Computed values

1. Pb4HgSnS6 (space group P-3m1, no. 164): r²SCAN+rVV10 harmonic average of the effective mass of holes over crystal directions 0.284 m0
2. Sn3N4 (space group I-43d): DFT-r2SCAN (remark: doubtful) harmonic average of the effective mass of holes over crystal directions 1.068 m0
3. TiSiC2 (space group P3m1, no. 156), (0001) plane strained biaxially by +3%, remaining dimensions unchanged: DFT-PBEsol (remark: doubtful) harmonic average of the effective mass of holes over crystal directions 0.667 m0
4. In3P2As (space group Imm2, no. 44): DFT-PBEsol (remark: doubtful: the gap is so narrow that the bands may be inverted) harmonic average of the effective mass of holes over crystal directions 0.050 m0
5. Pb2SnGeF8 (space group P4mm, no. 99): r²SCAN+rVV10 harmonic average of the effective mass of holes over crystal directions 2.992 m0
6. Sn3S4Se2 (space group P-3m1, no. 164): PBE+D3(BJ) harmonic average of the effective mass of holes over crystal directions 0.581 m0
7. SnGe2SiO8 (space group C2/m, no. 12), uniaxial strain ∥ [001]: +1%: DFT-PBEsol harmonic average of the effective mass of holes over crystal directions 1.371 m0, E_strain 0.546 meV/atom, σ (uniaxial, tension positive) 2.044 GPa
8. Ga4Al4P3As5 (space group Pm), +1.6% uniaxial strain along [010], other dimensions held: DFT-PBEsol harmonic average of the effective mass of holes over crystal directions 0.226 m0, E_strain 2.389 meV/atom, σ (uniaxial, tension positive) 2.153 GPa
9. RbCaBr2I (space group Pmma, no. 51), +2.4% strain along the [001] axis, no transverse cell relaxation: DFT-PBE (remark: doubtful) harmonic average of the effective mass of holes over crystal directions 1.084 m0
10. MgZn2In2O6 (space group R3m, no. 160): TPSS harmonic average of the effective mass of holes over crystal directions 1.268 m0
11. Cs2HfCl6 (space group Fm-3m), +3% biaxial strain in the (110) plane, other dimensions held: DFT-PBEsol (remark: doubtful) harmonic average of the effective mass of holes over crystal directions 2.071 m0
12. rock-salt lithium chloride, under 4.5 GPa pressure: DFT-r2SCAN harmonic average of the effective mass of holes over crystal directions 1.210 m0
13. NaZnP (space group P63mc, no. 186): BLYP harmonic average of the effective mass of holes over crystal directions 0.177 m0, G_Hill 17.29 GPa, Young's modulus E in the Hill approximation 44.00 GPa, elastic constant C11 98.36 GPa, elastic constant C12 25.14 GPa
14. HfMoO5 (space group Pm, no. 6): DFT-PBEsol harmonic average of the effective mass of holes over crystal directions 2.012 m0
15. Li2PbTiO4 (space group I-4m2, no. 119), under 4 GPa pressure: LDA+U harmonic average of the effective mass of holes over crystal directions 0.620 m0
16. Na3LiI4 (space group P-43m): DFT-r2SCAN harmonic average of the effective mass of holes over crystal directions 1.374 m0
17. Sc4Al3N7 (space group Cm, no. 8): DFT-PBEsol harmonic average of the effective mass of holes over crystal directions 0.419 m0
18. PbMg3Se2Te2 (space group R3m): DFT-r2SCAN harmonic average of the effective mass of holes over crystal directions 0.421 m0
19. Pb2SnTiO6 (space group Fm-3m): DFT-PBEsol harmonic average of the effective mass of holes over crystal directions 0.527 m0
20. Cu2InAlS4 (space group P-3m1): r²SCAN+D3(BJ) harmonic average of the effective mass of holes over crystal directions 0.746 m0
21. SnSi3C4 (space group P-43m, no. 215), +1.6% strain along the [111] axis, no transverse cell relaxation: DFT-PBEsol harmonic average of the effective mass of holes over crystal directions 0.615 m0, E_strain 4.017 meV/atom, σ (uniaxial, tension positive) 6.777 GPa
22. CsRbLi4Cl6 (space group C2/m, no. 12), +0.5% equibiaxial strain in (001): DFT-PBE harmonic average of the effective mass of holes over crystal directions 1.287 m0, E_strain 0.101 meV/atom, mean in-plane stress (negative in compression) 0.227 GPa
23. Al2PAs (space group R3m, no. 160): DFT (LDA) harmonic average of the effective mass of holes over crystal directions 0.276 m0
24. Al6Te2Se3S (space group Cm, no. 8): PBE+D3(BJ) harmonic average of the effective mass of holes over crystal directions 0.430 m0
25. Al5PAs3Sb (space group Cm, no. 8): revPBE (remark: doubtful) harmonic average of the effective mass of holes over crystal directions 0.362 m0
26. Sr2ScNbO6 (space group Pmm2): DFT-PBE harmonic average of the effective mass of holes over crystal directions 1.549 m0
27. CdCuF3 (space group P2/m, no. 10): DFT-PBE (remark: doubtful) harmonic average of the effective mass of holes over crystal directions 3.753 m0
28. SnSi3O8 (space group C2/m), -0.5% biaxial strain in the (100) plane: DFT-r2SCAN harmonic average of the effective mass of holes over crystal directions 1.335 m0, E_strain 0.844 meV/atom, mean in-plane stress (negative in compression) -2.713 GPa
29. LaBi3O8 (space group Cm, no. 8), +4.5% equibiaxial strain in (100): vdW-DF2 harmonic average of the effective mass of holes over crystal directions 2.633 m0
30. Mo2S3Se (space group Pmm2), +3.6% biaxial strain in the (010) plane, other dimensions held: PBE+D3(BJ) (remark: doubtful: the gap is so narrow that the bands may be inverted) harmonic average of the effective mass of holes over crystal directions 0.661 m0
31. lithium metagermanate (space group Cmc21, no. 36), +1% equibiaxial strain in (010): DFT-r2SCAN (remark: doubtful) harmonic average of the effective mass of holes over crystal directions 2.968 m0
32. GeSi5N8 (space group Pm, no. 6), +1.5% equibiaxial strain in (001): PBE+D3(BJ) harmonic average of the effective mass of holes over crystal directions 1.020 m0